Computed values

We ran r²SCAN+U on Ni1 O8 Rh3 in Fmmm and found that its atomic volume is 10 Å^3/atom. When Be4 Cd1 Mg1 Te8 Zn2 in P1 is calculated with a search for surface states (r²SCAN) (remark: may differ on a face or cut of like energy), the calculated energy depth to which empty surface states extend into the bandgap is 0.05 eV, the calculated band gap narrowing due to occupied surface states is 0.00 eV and the calculated total extent of surface states into the band gap is 0.05 eV. When Ca1 Ge1 Na2 O4 in I-4 is calculated with HSE06, the calculated minimum direct band gap is 5.04 eV, the crystallographic density Dx is 3.05 g/cm³ and the signed distance to the hull of all other phases (positive above) is 45 meV per atom. When In14Ge6SeS28 in P-1 is calculated with r²SCAN, the shear modulus of elasticity is 20 GPa and the Young's modulus (Y) is 51 GPa. When Ga3 Mn2 Se6 in C2/m is calculated with r²SCAN+rVV10, the bulk modulus K is 33 GPa. We ran r²SCAN+rVV10 on a neutral indium vacancy defect (Vac_In) in As2 Ga3 In2 Sb3 in Imm2 (In-rich growth conditions) and found that its defect formation energy is 2.7 eV. When O7 Te1 V2 in P212121 is calculated with HSE06, the calculated minimum direct band gap is 3.92 eV and the calculated fundamental gap including spin–orbit effects is 3.86 eV. When Cu2 Dy3 La3 S14 Si2 (0001) in P3 is calculated with r²SCAN+rVV10, the surface energy is 0.9 J m-2. We ran r²SCAN on gallium(III) molybdate (Ga2Mo3O12) in R-3 and found that its E_f is -2.1 eV/atom. When Sb7 Te1 in R3m is calculated with vdW-DF-cx, the atomic volume is 31 Å^3/atom. We ran r²SCAN on a neutral nitrogen vacancy defect (Vac_N) in N3 Sc1 Ti5 in C2/m and found that its vacancy-induced change in total magnetic moment is 0.00 μ_B. When Na7TlCl8 in P4/mmm is calculated with r²SCAN+rVV10, the shear modulus of elasticity is 15 GPa and the Young's modulus (Y) is 38 GPa. When As1 S3 Sm3 in R3c is calculated with a search for surface states (r²SCAN+rVV10) (remark: may differ on a face or cut of like energy; 4f levels left out), the calculated surface bandgap Eg is 0.35 eV. We ran r²SCAN on Ga2 Mg4 N1 (103) in I41/amd and found that its surface energy is 1.1 J m-2. We ran r²SCAN on Sc3RhO6 in R-3 and found that its atomic volume is 12 Å^3/atom. We ran r²SCAN on Bi1 La1 O3 in R3c and found that its net magnetic moment μ is 0.0 Bohr magnetons per atom. When Na3NiAg2Sn3 in P-62m is calculated with r²SCAN, the E_f is -0.1 eV/atom. We ran r²SCAN+rVV10 on I9 Re2 W1 in P21/m and found that its atomic volume is 36 Å^3/atom. When Fe1 Mn2 Rh4 Sb1 (101) in I41/amd is calculated with r²SCAN, the E_vac − EF is 4.3 eV. When Ga1 Pd1 Y2 in P21/m is calculated with r²SCAN, the net magnetic moment μ is 0.0 Bohr magnetons per atom. When the (110) surface of Ag3Ge2Si3P6 in I-43m is calculated with r²SCAN, the surface energy is 1.0 J m-2. When zinc germanium dinitride (ZnGeN2) in I-42d is calculated with an optimally tuned hybrid (PBE-based), the tuned short-range exact-exchange admixture is 21.3 % and the second central moment of the Wannier function used in the tuning procedure is 1.50 Å². We ran r²SCAN on Ge6 Hg1 In14 S28 (001) in P1 and found that its surface energy is 0.3 J m-2. When KLiSc2Te4 in R-3m is calculated with r²SCAN+rVV10, the crystallographic density Dx is 4.66 g/cm³, the signed distance to the hull of all other phases (positive above) is 11 meV per atom and the cohesive energy Ec is 4.05 eV/atom.